Crystal & Symmetry & Case & Method & Remark & Result \\
\hline
removal of CF$_3$ from gaseous As(CF$_3$)$_2$ to leave As(CF$_3$) & - & - & ωB97M-V//ωB97X-D3(BJ) & not checked against measurements & dissociation energy at 0 K 2.53 eV \\
Si(001)-(2×1):H & - & reaction AsH3(g) + H* → AsH2* + H2(g) (exchange with a surface group; the two bonds swap partners) at a surface Si atom, 2.36 nm² cell & transition-state theory on RPBE//r2SCAN+rVV10 & not checked against measurements & decadic logarithm of the rate per available site in 1/s, from the gas phase over the barrier, at 1 Torr and 400 °C -13.5; decadic logarithm of the rate per available site in 1/s, from the gas phase over the barrier, at 1 Torr and 600 °C -9.6; decadic logarithm of the rate per available site in 1/s, from the gas phase over the barrier, at 1 Torr and 800 °C -7.2; decadic logarithm of the rate per available site in 1/s, from the gas phase over the barrier, at 1 Torr and 1000 °C -5.5 \\
zinc-blende Si$_{0.5}$Ge$_{0.5}$ & F$\bar{4}$3m & $\mathrm{C_{i}}$, an ordered alloy, net spin 1 μB at charge +1 and 0 μB at charge 0 & HISS + one-dimensional multiphonon theory with HSE06 coupling & other routes probably dominate; such values missed their lab check badly, and real capture can be far faster & electron capture cross section by direct multiphonon emission at 300 K for the defect in charge state +1 8.4e-24 cm² \\
gaseous ZrF(OH) & - & name: fluoro(hydroxo)zirconium & ωB97M-V//ωB97X-D3(BJ) & - & Zr 5s weight in the excess-electron MO of the relaxed anion 73 %; Zr 4d weight in the excess-electron MO of the relaxed anion 20 %; added-electron orbital character not attributable to occupied free-atom shells (geometry-optimized anion) 7 %; r.m.s. radius of the attached electron's orbital in the geometry-optimised anion 2.6 Å \\
amorphous SiO$_2$ with 4.1×10¹⁴ OH/cm² & - & reaction [C2H5O]* + MoOCl4 → Cl* + [C2H5O]MoOCl3 at a full inhibitor layer of ethanol (bound by EtOH + OH* → C2H5O* + H2O; 3.4 per nm²), 1.45 nm² cell, gas at 10 Pa & transition-state theory on optB88-vdW//r2SCAN+rVV10 & not checked against measurements; an unconfirmed saddle; one patch of a glass that a learned potential made; the slab has a lower form; with estimated vibrations & Arrhenius E$_a$ of the reaction from the adsorbed state at 400 °C 1.02 eV; log k (base 10, k in s⁻¹) for the surface reaction from the adsorbed state at 400 °C 4.1; log10 k$_r$ (reverse reaction, k$_r$ in s⁻¹) at 400 °C 6.0; log10 of the reaction probability per surface collision at 400 °C -7.2 \\
amorphous multicomponent oxide with In, Ga and Zn cations in a mole ratio of 1:1:4 & - & O atom (bonded to 1 Ga and 3 Zn; 3.28 Å from the defect) at an O vacancy (charge 0; the missing O was bonded to 1 In and 3 Zn; nearest metals Zn at 1.5 Å, Zn at 1.7 Å, Zn at 1.8 Å, In at 2.3 Å and Zn at 3.3 Å) & r²SCAN & not checked against measurements; a learned potential made the glass; with the core hole its sign may differ & initial-state chemical shift of the O 1s binding energy from its mean in the defect-free film 0.50 eV; O 1s binding energy shift in the initial-state approximation, relative to the same atom without the defect 0.30 eV \\
amorphous HfO$_2$ with 6.7×10¹⁴ OH/cm² & - & reaction Hf(NMe2)4 → HfC8H24N4(H)* (in which the surface's O-H bond parts, with what it took from the surface in brackets; Hf(NMe2)4 = tetrakis(dimethylamido)hafnium) at a full inhibitor layer of butylphosphonic acid (bound by BuPO3H2 + OH* → PC4H10O3* + H2O; 3.3 per nm²), less one molecule per cell,, 1.19 nm² cell & r2SCAN+rVV10 & not checked against measurements; one patch of a glass that a learned potential made & ΔE, separated reactants → adsorbed products -1.78 eV \\
HfO$_2$:Zr in the polar orthorhombic phase at 25% cation substitution, the dopants filling adjacent (010) cation planes in turn & - & stress-free, Hf24Zr8O64 cell, uniform polarization reversal with oxygen crossing the cation planes, through Pbcm & LDA & not checked against measurements & polarization reversal barrier 157.5 meV per formula unit; ΔE(reversed − initial), same dopant site occupancy -0.1 meV per formula unit; P$_s$ = ΔP/2 along the c axis 67.0 μC cm⁻² \\
loss of one Cl atom from adsorbed SiCl$_2$OCH(CH$_3$)$_2$ to the surface, forming SiClOCH(CH$_3$)$_2$* and Cl*, on Si-terminated TiSi$_2$ (C54) (111) & - & - & harmonic transition-state theory on r2SCAN+rVV10//rev-vdW-DF2 & the same calculation in rev-vdW-DF2 missed its lab check on barriers & log10 of the forward rate coefficient in s⁻¹ at 200 °C 8.1; log10 of the forward rate coefficient in s⁻¹ at 300 °C 8.9; log10 of the forward rate coefficient in s⁻¹ at 400 °C 9.5; log10 of the backward rate constant in site⁻¹ s⁻¹ at 300 °C and unit coverages 11.2 \\
nucleophilic cleavage by F⁻ of the Si–N bond in the Si(NHSiH$_3$)$_2$(NH$_2$)-NH$_2$ cluster model of Si3N4 in aqueous media & - & 3 further explicit waters, etchant at 1 mol/L, associative path & ωB97M-V/SMD//B3LYP-D4 & this method missed its lab check & ΔE$_{el}$(separated reactants → product complex) -90.6 kJ mol⁻¹ \\
gas-phase reaction FeCp(SiH3)(CO)2 → Fe(SiH3)(CO)2 + Cp & - & - & ωB97M(2)//PBE0-D3(BJ) & not checked against measurements; far from the other functionals; a ground state's spin is unsure & bond dissociation enthalpy, ΔH_298 562.0 kJ mol⁻¹ \\
N on O's site in amorphous In-Ga-Zn oxide (In:Ga:Zn = 5:1:6) & - & mean over sites & DD-PBE0 & a learned potential made the glass; not checked against measurements, and a related check on crystals missed; a single hole may be bound too weakly & donor ionization energy (+/0) 0.81 eV; (0/-) thermodynamic transition level below the conduction band edge 0.83 eV; (+/0) thermodynamic transition level above the valence band edge 2.09 eV; acceptor ionization energy (0/-) 2.07 eV \\
Mo$_2$BC & Cmcm & r2SCAN structure, axes c < a < b & LAK & the lattice has imaginary phonons at 295 K in one or more functionals & Sharvin conductance per unit area through the (001) plane 0.771 ×10¹⁵ S/m²; Sharvin conductance per unit area through the (100) plane 0.792 ×10¹⁵ S/m²; Sharvin conductance per unit area through the (010) plane 0.415 ×10¹⁵ S/m²; Sharvin conductance per unit area through the (110) plane 0.785 ×10¹⁵ S/m²; Sharvin conductance per unit area through the (101) plane 0.760 ×10¹⁵ S/m²; Sharvin conductance per unit area through the (011) plane 0.763 ×10¹⁵ S/m² \\
As substituted for one Mo atom 2.3 Å beneath the Mo/Si-terminated tetragonal MoSi$_2$(110) surface & - & As relaxes off the site & RPBE on rescaled rev-vdW-DF2 geometries & the same calculation in rev-vdW-DF2 missed its lab check on pure metals; metastable, as a structure with a displaced host atom lies lower & E$_{form}$(As_Mo) with respect to AsH$_3$(g) − 3/2 H$_2$(g) and solid Mo 3.71 eV; energy of segregation from the corresponding site 4.6 Å deep to this site (negative if favorable) -1.00 eV \\
gas-phase DEA reaction TeS$_2$ + e⁻ → TeS⁻ + S & - & - & B2GP-PLYP-D3(BJ)//ωB97X-D3(BJ) & not checked against measurements & thermochemical threshold at 0 K 0.61 eV \\
N dangling bond (backed by three Al) near the interface of Al$_2$O$_3$ on Al$_{0.25}$Ga$_{0.75}$N(0001) & - & 1.1 Å into the Al0.25Ga0.75N from interface 2, the N face, (000-1), of Al0.25Ga0.75N against Al2O3, total charge +1, reaction: among the atoms of N-H + H on an anion, a step that breaks N-H, Al-O and O-H and forms N-H and O-H & r²SCAN & one path at one site in one model; a more direct path may be much lower; only H's modes are counted, with one too many at the saddle; not checked against measurements & zero-point vibrational energy (ZPVE) correction to the forward barrier height, with H -0.121 eV; ZPE(TS) − ZPE(initial state), D isotope -0.085 eV; ΔZPE of the reverse barrier with hydrogen -0.116 eV; zero-point vibrational energy correction to the reverse activation barrier, deuterium isotope -0.082 eV; ΔE$_{ZPE}$ (reaction, H) -0.005 eV; difference in zero-point energy between products and reactants, with deuterium -0.003 eV \\